Calculated properties

| Compound | System | Functional | Remark | Quadrupole coupling eQVzz/h of ⁴⁷Ti [MHz] |
|---|---|---|---|---|
| rutile TiO2 | silver incorporated on the titanium sublattice (AgTi), charge -2, spin 1/2, about C2h symmetry, nucleus: Ti with 6 O at 1.87 to 2.05 Å, 3.49 Å from the atom with the most spin, mean of 2 alike | r2SCAN on HSE06 geometries | not checked against measurements | -14.2 |